Calculated properties

compound & case & functional & remark & energy of mixing from InTe and InS as such sheets [meV/atom] \\
\hline
In2TeS & sheet & PET-OMAD-S (machine-learned potential) & doubtful: the cell and its end members may not have kept one structure & 8.894 \\